Calculated properties

Formula; Space group; Case; Method; Remark; Result
the gas-phase protolysis Ni(CH2CHCH2)Cp + CH3CH2OH → Ni(CH3CH2O)Cp + CH3CHCH2; -; -; PBE0-D3(BJ)//ωB97X-D3(BJ); "the same calculation in ωB97M-V missed its lab check on activation energies; spin-contaminated"; activation enthalpy at 298 K relative to the separated reactants on the singlet surface 58.8 kJ/mol
diamond cubic Si; Fd-3m; Pt on Si's site next to S on Si's site, charge 0, spin 1, about C3v symmetry, nucleus: Si with 4 Si at 2.35 to 2.36 Å, 6.05 Å from the atom with the most spin, mean of 3 alike; HSE; "the ground state is unsure; sensitive to the k-mesh; rough, as it's sensitive to the k-mesh; the isotropic part lacks core polarization"; "²⁹Si A-tensor principal component of least magnitude -4.22 MHz; ²⁹Si A-tensor principal component of second-largest magnitude -4.31 MHz; ²⁹Si HF tensor principal value Aii (largest in magnitude) -6.90 MHz"
Re diffusion along the Σ9 (114)[1-10] symmetric tilt grain boundary in bcc Mo; -; -; r²SCAN; this method missed its lab check; "excess energy of Re on a substitutional site over the most favorable Re configuration there 0.00 eV; Re interstitial(cy) energy relative to the Re ground-state configuration there 1.60 eV"
polar orthorhombic (Pca21) Hf0.5Zr0.5O2 with Sc on 6.25% of the cation sites and P on 6.25% of the cation sites; -; stress-free, one quasi-random Hf14Zr14Sc2P2O64 cell; r2SCAN+rVV10; -; "average volume per cation 33.34 Å³; mean polar shift of the anions from ideal fluorite positions 0.245 Å"
WO3 with an amorphous structure; -; reaction W-O + H2S → W-SH + H-O of one molecule with one W-O bond, lowest identified by screening such bonds; PBE0-D3(BJ) on r2SCAN+rVV10 geometries; "barely checked against measurements; a learned potential made the glass; its cells are open ones, with large voids; probably about 0.2 eV too low, to judge by coupled cluster on molecules; the search is unsure in glasses with a metal; the attacked bond doesn't fully break"; transition-state energy relative to the gas-phase molecule and pristine glass -0.17 eV
Zn2SnO4 (P4122) with Ge on 12.5% of the Zn sites (3.1×10²¹ cm⁻³); -; periodic array of neutral dopants, site beside 4 O, at the undoped r2SCAN lattice, site symmetry 2, no spin-orbit coupling; TASK on r2SCAN geometries; "not checked against measurements; another form is close in energy, and other methods may prefer it"; "theoretical Ge s gap-level centroid, E − E_VBM 2.16 eV; theoretical lowest energy of the Ge-derived s level in the gap, relative to the valence band maximum 1.39 eV; theoretical upper band edge of the Ge s-derived gap state, measured from the VBM 2.64 eV; occupation of the in-gap Ge s state 100 %; percentage of the Ge s defect level within the gap projected onto Ge 32 %"
pristine wurtzite ZnO(10-10); -; "surface Zn atom (bonded to 3 O, and to S of the adsorbate; level with the adsorbate-free surface's top heavy atom) beside intact adsorbed EtSH, adsorption density 0.75 nm⁻²"; PBEsol ΔSCF on r2SCAN+rVV10 geometries; "its lab check passed, but had no case like this; at best metastable, as a reacted form is lower"; EB(Zn 2p3/2) − EB(substrate Zn 2p3/2) 0.36 eV
clean GaSb(110) surface; -; "reaction NH2N(CH3)2(g) → NH2* + N(CH3)2* (dissociative adsorption; NH2 goes to the Sb atom and N(CH3)2 to the Ga atom) at two bonded surface atoms (bare Ga and bare Sb), 1.58 nm² slab cell"; HSE06-D3(BJ)//r2SCAN+rVV10; not checked against measurements; "reactant adsorption energy (negative if bound) -1.41 eV; product energy referenced to the separated reactants -1.46 eV"
SiO2 on the (0001) and (000-1) surfaces of 4H-SiC; -; "added Si atom (bonded to 4 Si at 2.18 to 2.21 Å; 0.4 Å into the 4H-SiC from the interface at the C face (000-1) of 4H-SiC) at Si on C's site (charge 0; 0.4 Å into the 4H-SiC from the interface at the C face (000-1) of 4H-SiC) in a stack"; PBEsol ΔSCF on HSE06 geometries; "atoms' shifts narrowly missed their lab check; one small model of the interface; the frozen core made Si's shifts 12% too large in test molecules"; "Si 2p XPS chemical shift from the mean binding energy in the defect-free 4H-SiC interior -2.34 eV; initial-state contribution to the Si 2p core-level shift relative to the mean line position inside defect-free 4H-SiC -2.20 eV; final-state contribution to the Si 2p core-level shift relative to the mean line inside defect-free 4H-SiC -0.14 eV"
amorphous HfO2 surface model (OH coverage = 6.7 nm⁻²); -; "band of the antisymmetric Hf-O stretch of O bonded to three Hf (mixed with the skeletal bend at Hf bonded to two Cl and four O; Hf-O stretch of O bonded to two Hf; one mode per cell) at the reacting site after the step O-H* + O-HfCl3* → (O)2HfCl2* + HCl (earlier: HfCl4 binds at O-H and loses Cl as HCl), lateral cell size 1.2 nm²"; r2SCAN+rVV10; "one small patch, and a learned potential made the glass; the product may have lower forms"; "bond length averaged over the stretching bonds 2.025 Å; bond-projected interatomic force constant in Cartesian coordinates 9.5 eV/Å²; proportion of the band due to the named motion 43 %"
fluorinated bixbyite Y2O3(111), with 3.1 F per nm²; -; reaction Y* + 3 F* + 2 Si(CH3)3(OCH3)(g) → Y vacancy + YF(OCH3)2(g) + 2 SiF(CH3)3(g) at a top Y atom (originally bonded to 3 O and 3 F), 1.94 nm² cell; rev-vdW-DF2//r2SCAN+rVV10; r2SCAN+rVV10 missed its lab check on which materials etch; overall reaction energy per removed atom 7.96 eV
vacant O site near the interface of La-doped HfO2/SiO2 on Si(001); -; 4.8 Å into the amorphous HfO2 from interface 2, the first interface of SiO2 with HfO2, total charge 0, reaction: the O vacancy + H2 → 2 H on its cations; RPBE; "one path at one site in one model; not checked against measurements"; energy of the transition state relative to the final state 2.14 eV
amorphous multicomponent oxide with In, Ga and Zn cations in a mole ratio of 10:1:1; -; "O atom (bonded to 4 In; 3.11 Å from the defect) at interstitial H (charge -1; as H on metal; nearest metals In at 1.8 Å, In at 2.6 Å, In at 2.9 Å, In at 3.0 Å and In at 3.1 Å)"; LAK on r2SCAN geometries; "such values missed their lab check; a learned potential made the glass; the structure isn't a minimum in HSE06; usually not the lowest form at this charge"; ¹⁷O C_Q -2.03 MHz
Rh(100): cyclo[C(O)CCH2CHCHCHCHCH]* → cyclo[C(O)CCH2CHCHCCHCH]* + H*; -; -; r2SCAN+rVV10//rev-vdW-DF2; not checked against measurements; energy change of the surface reaction, each species adsorbed on its own -0.25 eV
Si3N4/Si(001) interface; -; "N atom (bonded to 1 H at 1.01 Å and 2 Si at 1.72 to 1.74 Å; bonded to the added H; 4.5 Å into the amorphous Si3N4 from the interface) at interstitial H (charge +1; 4.2 Å into the amorphous Si3N4 from the interface) in a stack"; HSE; one small model of the interface; nitrogen partial atomic charge (IAO scheme, ground state) -1.03 e
AlH(EtCp) adsorbed on Al-terminated NiAl(100); -; -; rev-vdW-DF2; "an adsorbate's ring lies on the surface, and has nearly left its metal; some starts fell apart, so it may be short-lived"; "q_ads (Bader) -3.09 e; change in work function due to adsorption of one adsorbate per 1.0 nm² -0.13 eV; highest harmonic vibrational frequency of the adsorbate 2998 cm^-1"
aqueous cleavage of the Zn-O bond of Zn(OH)(H2O)2-OZn(OH)(H2O)2 (a cluster model of an oxide of In, Ga, Zn or Sn, such as IGZO or ITO) by Cl⁻; -; with 3 extra explicit water molecules and 1 M etchant, route where the new group first attaches to the metal; PBE0-D3(BJ)/SMD//B3LYP-D4; "this method missed its lab check; includes the metal's uptake of water; the metal may hold too few waters; forms with a further bridge, which can be much lower, were left out"; "Gibbs free energy of the reactant complex relative to the separated reactants at 25 °C -19.5 kJ/mol; Gibbs energy with respect to the infinitely separated reactants of the intermediate with the bond intact and a new group other than water coordinated to the metal at 25 °C -43.3 kJ/mol"
the gas-phase dissociation Pt(OH)(hfac) → Pt(OH) + hfac; -; hfac: hexafluoroacetylacetonato; r2SCAN-D4//ωB97X-D3(BJ); not checked against measurements; ΔE_diss(0 K) 3.71 eV
hydroxylated hexagonal La2O3(0001) (10.0 OH/nm²); -; "surface O atom (bonded to H and 3 La; 0.3 Å below the adsorbate-free surface's top heavy atom) beside the adsorbed product of the step O-H* + TaCl5 → O-TaCl4* + HCl, adsorption density 0.83 nm⁻²"; r2SCAN ΔSCF on r2SCAN+rVV10 geometries; "its lab check passed, but had no case like this; one of several forms of this termination; the surface is metastable, as it has a lower form; the substrate's O line converged slowly; the product may have lower forms"; O 1s XPS shift due to initial-state effects, measured from the substrate's own peak 0.82 eV
gaseous HfCl3(OSiH3); -; name: trichloro(siloxo)hafnium; binary-encounter-Bethe (BEB) theory on G0W0 levels//ωB97X-D3(BJ); not checked against measurements; "total EI cross section (100 eV) 18.8 Å²; total EI cross section (200 eV) 14.6 Å²; total EI cross section (500 eV) 8.48 Å²; total EI cross section (1000 eV) 5.11 Å²"
titanium diboride (TiB2); P6/mmm; point defect F_i, lowest-energy site, F coordinated by 1 B and 3 Ti, F from HF with H2 as by-product; r2SCAN+rVV10 on rescaled r2SCAN geometries; not checked against measurements; "solution energy E_sol excluding zero-point energy 6.46 eV; ΔE_sol (with r2SCAN ZPE correction) 6.44 eV"
amorphous InGaZnO4 cooled from the melt at 3 K/ps; -; "Ga atom (bonded to 5 O; 2.58 Å from the defect) at an O vacancy (charge 0; the missing O was bonded to 1 In, 1 Ga and 1 Zn; nearest metals Zn at 1.5 Å, In at 1.6 Å, Ga at 2.6 Å, Ga at 3.3 Å and In at 3.7 Å)"; r²SCAN; "such values missed their lab check; a learned potential made the glass"; "nuclear quadrupole coupling constant C_Q of ⁷¹Ga 24.4 MHz; quadrupolar asymmetry parameter ηQ 0.51"
reaction Ir(acac)(CO)2* → Ir(acac)(CO)* + CO* on Ir(111) precovered with 2.5 acac per nm²; -; 1.61 nm² cell, acac: acetylacetonate; harmonic transition-state theory on r2SCAN+rVV10//rev-vdW-DF2; "the same calculation in rev-vdW-DF2 missed its lab check on clean surfaces' barriers; may be too fast, as any rise to the separated fragments isn't counted"; "log10 of the forward rate constant in s⁻¹ at 200 °C 12.0; log10 of the forward rate constant in s⁻¹ at 300 °C 12.2; log10 of the forward rate constant in s⁻¹ at 400 °C 12.4; log10 of the unblocked reaction probability per gas-surface encounter at 300 °C (no blocking by the layer) 0.0"
SiH3SiHSiH3 adsorbed on the PF3-precovered Si-terminated Mo3Si(110) surface (3.7 PF3/nm²); -; simulation cell of 1.35 nm² in the surface plane; rev-vdW-DF2; "this method missed its lab check on clean surfaces; the layer rearranges into a higher form than its reference, and a lower one may exist"; E_f (vs. SiH4(g), H2(g)) -1.19 eV
aqueous reaction SiF-NH + H2O (Si–N cleavage, assisted by H3PO4) at a corner of the Si3N4 model cage Si4(NH)6 with H termination of the other corners; -; explicit solvation by 3 further H2O, 1 mol dm⁻³ etchant, by an associative mechanism; ωB97M-V/SMD//B3LYP-D4; this method missed its lab check; G(INT2, adduct) − G(separated reactants) at 25 °C -22.1 kJ/mol
pristine (001) facet of C54-type TiSi2; -; Ti atom (bonded to 4 I, and to 2 Si and 2 Ti of the surface) of intact adsorbed TiI4, adsorption density 0.64 nm⁻²; PBEsol ΔSCF on r2SCAN+rVV10 geometries; "not checked against measurements; the thin slab distorts; the surface is metastable, as it has a lower form; partly dissociated, with a bond stretched by over 18%; less sure for a transition metal in a compound"; core-level Ti 2p3/2 binding-energy shift (relative to Ti bonded to 4 I in gaseous titanium tetraiodide, after adding the adsorbate-free surface's work function) -4.71 eV
gaseous MoCl5(SMe); -; name: pentachloro(methanethiolato)molybdenum; r2SCAN-D4//ωB97X-D3(BJ); "not checked against measurements; this method's vertical and adiabatic electronic energies are in an impossible order, so at least one is poor"; "adiabatic electron affinity (EA_a) 4.39 eV; vertical detachment energy (VDE) of the anion 4.16 eV"
amorphous In-Ga-Zn oxide (In:Ga:Zn = 1:2:1); -; "In atom (neighbours O at 2.11, 2.12, 2.14 and 2.18 Å; H at 1.98 Å; nearest metal Ga at 3.18 Å; 1.98 Å from the defect) at an O vacancy holding one H (charge 0; as H on metal; the missing O was bonded to 1 In, 1 Ga and 1 Zn; nearest metals Zn at 1.7 Å, Ga at 2.0 Å, In at 2.6 Å, Ga at 3.1 Å and Ga at 3.3 Å)"; LAK on r2SCAN geometries; "a learned potential made the glass; it may ionize in a larger cell; this form is never the stable one in HSE06"; "s-orbital spin population in the atom's PAW sphere 0.035 electrons; p spin population ρp inside the atom's PAW sphere 0.020 electrons; d-projected spin population within the atomic PAW sphere 0.005 electrons"
clean AlN(10-10) surface; -; "reaction N2H4(g) → NH2* + NH2* (dissociative adsorption; NH2 goes to the Al atom and NH2 to the N atom) at two bonded surface atoms (bare Al and bare N), 1.23 nm² slab cell"; rev-vdW-DF2//r2SCAN+rVV10; "r2SCAN+rVV10 missed its lab check on barriers; a lower path may exist; a spin crossing wasn't calculated; one fragment hasn't reached its own site; other bonds change too"; ΔE‡_rev 1.15 eV
hydroxylated α-cristobalite SiO2(101) (single silanols, 4.9 OH/nm²); -; "band of the Si-O stretch of OH bonded to Si (mixed with the bend of OH bonded to Si; one mode per cell) at the reacting site after the step O-Hf(OMe)3* → O-HfH(OMe)2* + H2C=O (earlier: Hf(OMe)4 monomer binds at O-H and loses OMe as MeOH), lateral cell size 1.6 nm²"; rev-vdW-DF2; "not checked against measurements; the product may have lower forms"; integrated IR absorption intensity per cell, polarised along the surface normal 38 km/mol
Ru(0001)-p(2×2)-O (θ = 1/4, hcp sites); -; N atom (bonded to 2 C and Si) of intact adsorbed SiH3(NEt2), adsorption density 0.99 nm⁻²; RPBE ΔSCF on r2SCAN+rVV10 geometries; "its lab check passed, but had no case like this; at best metastable, as a reacted form is lower; the hole is probably overscreened in this small cell"; N 1s binding energy (referenced to the Fermi level, calibrated to one measured line) 398.21 eV
ruthenium monosilicide (RuSi); Pm-3m; vacancy-assisted tin migration, Sn substituting for Ru together with an Ru vacancy as the initial state, whose lowest-energy solute-vacancy complex places Sn on an Si site; PBEsol on r2SCAN geometries; "not checked against measurements; an upper bound; activation energies built on it missed their lab check"; "3D migration barrier 3.46 eV; highest transition-state energy among the impurity hops, referenced to the ground-state impurity–vacancy complex 1.15 eV"